Computed values

Bi4Te3Se3 (Cm) by r2SCAN+rVV10 → enthalpy of formation -0.4 eV/atom
Te₀.₂₅₆W₀.₇₄₄S₂ (R3m), randomly mixed alloy by r2SCAN+rVV10 → enthalpy of formation -0.5 eV/atom
beta-InSe (P6₃/mmc) by r2SCAN+rVV10 → enthalpy of formation -0.7 eV/atom; vs expt.: InSe (phase not stated): formation enthalpy -120 kJ/mol, or -0.622 eV/atom
InN₀.₀₆₇Sb₀.₉₃₃ (F4̄3m), randomly mixed alloy by r2SCAN+rVV10 → enthalpy of formation -0.1 eV/atom
Co₀.₅Mo₁.₅B (I4/mcm), randomly mixed alloy by r2SCAN → enthalpy of formation -0.2 eV/atom
CuB₀.₃₇₅In₀.₆₂₅Se₂ (I4̄2d), randomly mixed alloy by r2SCAN → enthalpy of formation -0.4 eV/atom
TaRu₀.₅Fe₀.₅P (Pnma), randomly mixed alloy by r2SCAN → enthalpy of formation -0.8 eV/atom
Ru0.733Fe0.267Si (Pm-3m), random alloy by r2SCAN → enthalpy of formation -0.5 eV/atom
GaMg₈ (I4/mmm) by r2SCAN → enthalpy of formation 0.0 eV/atom
Cu₂GeTe₁.₄₆₇Se₁.₅₃₃ (Imm2), randomly mixed alloy by r2SCAN+rVV10 → enthalpy of formation -0.2 eV/atom
RhZn₀.₅Al₀.₅ (Pm3̄m), randomly mixed alloy by r2SCAN → enthalpy of formation -0.9 eV/atom
Sr2Mg0.5Ca0.5WO6 (I4/m), random alloy by r2SCAN (remark: The cell didn't keep the structure that is given, since the atoms of one kind of site moved 0.32 Å together, so its values are those of a distorted form) → enthalpy of formation -3.0 eV/atom
Hf₂TeSe₃ (P3̄m1) by r2SCAN+rVV10 → enthalpy of formation -1.4 eV/atom
HfTe (P-6m2) by r2SCAN → enthalpy of formation -0.8 eV/atom
GdAl₀.₁₂₅Ti₀.₈₇₅O₃ (Pnma), randomly mixed alloy by r2SCAN+U → enthalpy of formation -3.6 eV/atom
BiS₂ (C2/m) by r2SCAN+rVV10 → enthalpy of formation -0.4 eV/atom
UHCl₂ (P6₃/mmc) by r2SCAN+rVV10 → enthalpy of formation -1.7 eV/atom
Y₀.₈₇₅Sc₀.₁₂₅VO₄ (I4₁/amd), randomly mixed alloy by r2SCAN → enthalpy of formation -3.3 eV/atom
NiSeO3 (Pnma) by r2SCAN+U → enthalpy of formation -1.1 eV/atom; vs expt.: NiSeO3 (phase not stated): formation enthalpy -135.6 kcal/mol, or -1.176 eV/atom (298 K)
SrV0.5Nb0.5O3 (Pm-3m), random alloy by r2SCAN+U → enthalpy of formation -3.2 eV/atom
Pb0.233Sc0.767S (Cm), random alloy by r2SCAN+rVV10 (remark: The cell didn't keep the structure that is given, since its atoms moved up to 2.8 Å from their sites, the atoms of one kind of site moved 0.88 Å together and it was strained by 17%, so its values are those of a distorted form) → enthalpy of formation -1.8 eV/atom
Sn₃Se₃S (P2₁/m) by r2SCAN+rVV10 → enthalpy of formation -0.4 eV/atom
Ti₅CaO₁₁ (Pnma) by r2SCAN → enthalpy of formation -3.4 eV/atom
Al₂InAs₃ (Cc) by r2SCAN+rVV10 → enthalpy of formation -0.5 eV/atom